Computed values

Crystal & Symmetry & Theory & Remark & ΔE$_{mix}$ vs. Pa-3 MgO$_2$ and Pa-3 MgTe$_2$ [meV/atom] \\
\hline
Mg4Te5O3 & R3 & PET-OMAD-S (machine-learned potential) & doubtful: the cell and its end members may not have kept one structure & 60.65 \\